crystal & space group & case & method & remark & m$_e$* [m0] \\
\hline
Bi$_7$SbSe$_{12}$ & #6 & in the unit cell of Bi$_7$SbS$_{12}$ & r2SCAN+D3(BJ) & doubtful & 0.28 \\
La$_3$Li$_3$Bi$_4$ & #220 & - & GGA-PBEsol & - & 0.39 \\
Mg2Be4Se3Te3 & P3m1 & on the lattice of Cd2Be4Se3Te3 & SG4 & - & 0.37 \\
SnAsS$_3$ & #12 & - & LDA (VWN) & - & 0.23 \\
Sb$_3$NbO$_7$ & #20 & - & r²SCAN & - & 0.59 \\
Xe & #225 & at 4 GPa & TASK & - & 0.45 \\
SrAl2SnO6 & R32 & - & optB88-vdW & - & 0.28 \\
In$_4$Al$_3$P$_4$As$_3$ & #160 & at 1.5 GPa & GGA-PBEsol & - & 0.09 \\
Mg$_2$Cd$_3$Se$_3$Te$_2$ & #160 & (10$\bar{1}$0)-plane biaxial strain: -4.5%, cell clamped out of plane & GGA-PBEsol & doubtful: the gap is so narrow that the bands may be inverted & 0.09 \\
Sr2ScAuO6 & Fm-3m & at 3 GPa & SCAN & doubtful & 0.51 \\
Sr3V2O8 & R-3m & -1% biaxial strain in the (10-10) plane & GGA-PBEsol & doubtful & 1.97 \\
C$_{30}$H$_{18}$ & #15 & at 6 GPa & r2SCAN+D3(BJ) & - & 0.76 \\